Calculated properties

CH₃CCHNCH₃* dissociating to CH₃NCHCCH₂* + H* on Al/Cu-terminated θ-CuAl₂(101) by harmonic transition-state theory on r2SCAN+rVV10//rev-vdW-DF2 (remark: the same calculation in rev-vdW-DF2 missed its lab check on barriers) → log10 of the reverse rate constant in s⁻¹ at 300 °C, per site at unit coverages 1.9
SiH(a) → H(a) + Si(a) on the Ru(0001) surface predosed with fluorine to a coverage of 11.8 atoms/nm², surface cell area 1.02 nm² by harmonic transition-state theory on rev-vdW-DF2 (remark: this method missed its lab check on clean surfaces' barriers; only an estimate, as no saddle converged) → log10 of the reverse rate constant in s⁻¹ at 300 °C, per site at unit coverages 7.7
transfer of the cyclo-CCHCHCHCH ligand from the Rh adatom of Rh(cyclo-CCHCHCHCH)* to the Rh(100) surface by harmonic transition-state theory on r2SCAN+rVV10//rev-vdW-DF2 (remark: the same calculation in rev-vdW-DF2 missed its lab check on barriers; the saddle has no imaginary mode on a rigid slab) → log10 of the reverse rate constant in s⁻¹ at 300 °C, per site at unit coverages 12.0
reaction Ir(CH2CHCHCH2)(Cp)* + O* → Ir(cyclo[CCHCHCHCH])(CH2CHCHCH2)* + OH* on Ir(111) by harmonic transition-state theory on optB88-vdW//rev-vdW-DF2 (remark: the same calculation in rev-vdW-DF2 missed its lab check on barriers; an adsorbate's ring lies on the surface, and has nearly left its metal; a lower path, on which other bonds change too, may exist) → log10 of the reverse rate constant in s⁻¹ at 300 °C, per site at unit coverages -15.0